Compound	Symmetry	Theory	Result
K2CdBrCl3	Immm, No. 71	r2SCAN+rVV10	electron DOS effective mass 0.54 m₀; effective density of states in the conduction band at room temperature 1e+19 cm⁻³; energy separation between the two lowest conduction bands 1.85 eV; hole effective mass m_h* 0.88 m₀; m_h* (DOS) 2.1 m₀; valence-band effective DOS at room temperature 7.9e+19 cm⁻³
LaAcO2Te	I4mm, No. 107	r2SCAN meta-GGA	electron DOS effective mass 0.75 m₀; effective density of states in the conduction band at room temperature 1.6e+19 cm⁻³; energy separation between the two lowest conduction bands 0.24 eV; hole effective mass m_h* 0.61 m₀; m_h* (DOS) 3.7 m₀; valence-band effective DOS at room temperature 1.8e+20 cm⁻³
PdAsO4·H2O	C2/c, No. 15	r2SCAN meta-GGA	electron DOS effective mass 8.3 m₀; effective density of states in the conduction band at room temperature 6e+20 cm⁻³; energy separation to the next conduction band of the same spin 0.00 eV; hole effective mass m_h* 4.2 m₀; m_h* (DOS) 7.5 m₀; valence-band effective DOS at room temperature 5.2e+20 cm⁻³
V2Te9	C2/c	r2SCAN+rVV10	electron DOS effective mass 1.4 m₀; effective density of states in the conduction band at room temperature 4.3e+19 cm⁻³; energy separation to the next conduction band of the same spin 0.00 eV; hole effective mass m_h* 6.1 m₀; m_h* (DOS) 7.4 m₀; valence-band effective DOS at room temperature 5e+20 cm⁻³
Na4PbCl6	Cmcm, No. 63	r2SCAN meta-GGA	electron DOS effective mass 3.9 m₀; effective density of states in the conduction band at room temperature 2e+20 cm⁻³; energy separation between the two lowest conduction bands 0.00 eV; hole effective mass m_h* 2.7 m₀; m_h* (DOS) 4.6 m₀; valence-band effective DOS at room temperature 2.5e+20 cm⁻³
MgZr(BO3)2	R-3, No. 148	r2SCAN meta-GGA	electron DOS effective mass 7.9 m₀; effective density of states in the conduction band at room temperature 5.6e+20 cm⁻³; energy separation between the two lowest conduction bands 0.23 eV; hole effective mass m_h* 2.8 m₀; m_h* (DOS) 6.8 m₀; valence-band effective DOS at room temperature 4.4e+20 cm⁻³
Ca2YBiO6	R3, No. 146	r2SCAN meta-GGA	electron DOS effective mass 0.75 m₀; effective density of states in the conduction band at room temperature 1.6e+19 cm⁻³; energy separation between the two lowest conduction bands 3.49 eV; hole effective mass m_h* 7.4 m₀; m_h* (DOS) 15 m₀; valence-band effective DOS at room temperature 1.4e+21 cm⁻³
Cs3Tl3CrBr8	C2/m, No. 12	r2SCAN+U+rVV10	electron DOS effective mass 3.9 m₀; effective density of states in the conduction band at room temperature 2e+20 cm⁻³; energy separation to the next conduction band of the same spin 1.13 eV; separation between the spin-up and spin-down conduction band minima 1.14 eV; hole effective mass m_h* 15 m₀; m_h* (DOS) 6.4 m₀